DFT results

[PET-OMat-S (machine-learned potential)] Mo4Al (space group I4/m): Hill-averaged shear modulus GH = 94.72 GPa, Hill-averaged Young's modulus = 247.9 GPa, C11 = 328.4 GPa, C12 = 150.7 GPa, C13 = 160.6 GPa, C33 = 342.4 GPa
[HISS] zinc-blende Si0.5Ge0.5: volume per atom = 21.0 Å³/atom
[HSE06+BSE] Ar (space group Pm-3n), at 1.5 GPa: ground-state direct-exciton binding energy = 1.904 eV, first bright exciton energy EX = 8.265 eV, index of refraction n at a wavelength of 589 nm accounting for electron-hole attraction = 1.472 [experiment: Ar (solid, Fm-3m): exciton binding energy = 2.36 eV (depends on the exciton model applied); Ar (solid, Fm-3m) at ambient pressure: refractive index = 1.291 (at 589 nm, 20 K)]
[r2SCAN meta-GGA] Ag2HgGeTe4 (space group I-42m), lattice parameters set to Ag2HgSnTe4 values: average distance from each atom to its closest neighbor = 2.735 Å, mean bond length between the Ge site and its 4 nearest neighbours = 2.661 Å